Calculated properties

With DD-PBE0 on HSE06 geometries, we obtain for Pt on Si's site in diamond cubic Si in Fd-3m (charge +1, spin 1/2, about C3v symmetry, nucleus: Si with 4 Si at 2.36 Å, 9.81 Å from the atom with the most spin, mean of 3 alike) (remark: rough, as it's sensitive to the k-mesh; the isotropic part lacks core polarization) a ²⁹Si Fermi contact term of -2.57 MHz and a ²⁹Si anisotropic hyperfine parameter b (with A∥ = a + 2b) of -1.19 MHz.